Computed values

Crystal, Space group, Functional, Result
Ag2Cu2EuGe4Na, C222, PBEsol, volumetric mass density 7.237 g/cm^3; mean nearest-neighbor separation 2.631 angstrom; unit-cell parameter a 5.983 angstrom; b 10.50 angstrom; lattice constant c 5.907 angstrom; mean distance between the sodium site and the 16 closest atoms 3.292 angstrom
Al2Ba2OP2, I4/mmm, r2SCAN, volumetric mass density 3.996 g/cm^3; mean nearest-neighbor separation 2.489 angstrom; unit-cell parameter a 3.987 angstrom; lattice constant c 21.26 angstrom; mean distance between the aluminum site and the 2 closest atoms 1.993 angstrom
AlHfMg2, P4/mmm, r2SCAN, volumetric mass density 5.399 g/cm^3; mean nearest-neighbor separation 2.951 angstrom; unit-cell parameter a 4.173 angstrom; lattice constant c 4.488 angstrom; mean distance between the aluminum site and the 12 closest atoms 3.026 angstrom
Ir3Zn4, R-3m, PBEsol, volumetric mass density 13.59 g/cm^3; mean nearest-neighbor separation 2.502 angstrom; unit-cell parameter a 4.226 angstrom; lattice constant c 19.86 angstrom; mean first-shell distance at the Zn site 2.775 angstrom
Hf2NiSi4Zr, Pmm2, r2SCAN, volumetric mass density 7.909 g/cm^3; mean nearest-neighbor separation 2.501 angstrom; unit-cell parameter a 3.724 angstrom; b 7.004 angstrom; lattice constant c 4.984 angstrom; mean distance between the zirconium site and the 12 closest atoms 2.896 angstrom
Sr2CaTl2As4, C2/m, r2SCAN, volumetric mass density 6.119 g/cm^3; mean nearest-neighbor separation 2.864 angstrom; unit-cell parameter a 16.36 angstrom; b 4.377 angstrom; lattice constant c 7.339 angstrom; lattice parameter β (conventional cell) 107.4 °
BeCu2GeS4, Ama2, HSE06, volumetric mass density 4.012 g/cm^3; mean nearest-neighbor separation 2.178 angstrom; unit-cell parameter a 7.404 angstrom; b 7.404 angstrom; lattice constant c 10.18 angstrom
RbS2Sc, P6_3/mmc, r2SCAN, volumetric mass density 3.314 g/cm^3; mean nearest-neighbor separation 2.786 angstrom; unit-cell parameter a 3.851 angstrom; lattice constant c 15.18 angstrom; mean distance between the rubidium site and the 6 closest atoms 3.271 angstrom
Mg4Be3S6Se, R3m, r2SCAN, volumetric mass density 2.417 g/cm^3; mean nearest-neighbor separation 2.260 angstrom; unit-cell parameter a 3.777 angstrom; lattice constant c 65.97 angstrom; mean distance between the magnesium site and the 4 closest atoms 2.397 angstrom
CaLi2Nb2O7, I4/mmm, r2SCAN, volumetric mass density 4.201 g/cm^3; mean nearest-neighbor separation 2.021 angstrom; unit-cell parameter a 3.931 angstrom; lattice constant c 18.00 angstrom; mean distance between the calcium site and the 12 closest atoms 2.719 angstrom
LuIn2, P6/mmm, PBEsol, volumetric mass density 9.553 g/cm^3; mean nearest-neighbor separation 3.009 angstrom; unit-cell parameter a 4.966 angstrom; lattice constant c 3.292 angstrom; mean distance between the lutetium site and the 14 closest atoms 3.304 angstrom
Al3Co3CuIr, P4mm, r2SCAN, volumetric mass density 8.624 g/cm^3; mean nearest-neighbor separation 2.468 angstrom; unit-cell parameter a 2.993 angstrom; lattice constant c 11.04 angstrom; mean distance between the iridium site and the 14 closest atoms 2.768 angstrom